First-principles data

SOGGA gives Ge₃Hf₄SiTi₂ (#38) (uniaxially strained by -1.2% along [100]) a density of states within about 0.2 eV of the Fermi level of 0.829 states/eV per atom, an energy relative to the unstrained cell of 1.334 meV/atom and a uniaxial stress, positive in tension of -1.982 GPa.

r²SCAN+rVV10 gives Al₃Co₂ (#164) a density of states within about 0.2 eV of the Fermi level of 0.759 states/eV per atom.